DFT results

| Crystal | System | Functional | Remark | Result |
|---|---|---|---|---|
| breaking of the Si-N bond by F⁻(aq) in silicon nitride modeled as the cluster Si(NH₂)₂(OH)-NHSiH₃ | 1 M etchant, 3 more waters treated explicitly, associative channel | r²SCAN-D4/SMD//B3LYP-D4 | this method missed its lab check; ωB97M-V's Si-N barriers are far below those from measured etch rates | ΔG‡(25 °C, largest rise from reactants or any earlier minimum) 57.9 kJ mol⁻¹; lg(k/s⁻¹) per bond from Eyring theory at 25 °C and c(etchant) = 1 mol/L 2.7 |
| aqueous reaction Si(NH₂)₂(OH)-NHSiH₃ + OH⁻ (Si–N scission, SiN_x cluster model) | 1 further explicit water, etchant at 1 mol/L, associative path | ωB97M-V/SMD//B3LYP-D4 | this method missed its lab check; with so few waters the separated reactants lie too high, so the etchant seems too reactive; ωB97M-V's Si-N barriers are far below those from measured etch rates | ΔG‡(25 °C, largest rise from reactants or any earlier minimum) 49.5 kJ mol⁻¹; lg(k/s⁻¹) per bond from Eyring theory at 25 °C and c(etchant) = 1 mol/L 4.1; dilute-limit log k at 25 °C (k = second-order Eyring rate constant per bond in M⁻¹ s⁻¹) 5.4 |
| the aqueous cleavage of the Sc-N bond of Sc(OH)2(H2O)-NHSc(OH)2(H2O) (a cluster model of ScN) by HF with H3O⁺ | 3 further explicit waters, etchant at 1 mol/L, its parts already together, a path on which the metal first binds the new group | ωB97M-V/SMD//B3LYP-D4 | this method missed its lab check; rough, as its top isn't a saddle; the metal has fewer neighbors than in many solids, so may react far more easily than its film; the metal may hold too few waters; ωB97M-V's barriers on metals are below measured ones; forms with a further bridge, which can be much lower, were left out | ΔG‡(25 °C, largest rise from reactants or any earlier minimum) 68.3 kJ mol⁻¹; log10(k_Eyring/s⁻¹) per bond at 25 °C with 1 mol/L pre-associated etchant 0.8 |
| the aqueous cleavage of the Si-N bond of Si(NH2)(OH)2-NHSiH3 (a cluster model of silicon nitride) by HF2⁻ | 3 further explicit waters, etchant at 1 mol/L, associative path | r²SCAN-D4/SMD//B3LYP-D4 | this method missed its lab check; probably overstates the barrier, as another protonated group would leave first; ωB97M-V's Si-N barriers are far below those from measured etch rates | ΔG‡(25 °C, largest rise from reactants or any earlier minimum) 48.5 kJ mol⁻¹; lg(k/s⁻¹) per bond from Eyring theory at 25 °C and c(etchant) = 1 mol/L 4.3 |